{"formula": "NaTlGa2Te4", "sg": "I422, no. 97", "xc": "HSE06@PBE", "calculated band gap [eV]": 1.41}
{"formula": "cubic BAs", "sg": "F-43m", "xc": "PBE+D3(BJ)", "calculated band gap [eV]": 1.19, "expt.": "band gap 1.82 eV (zincblende)"}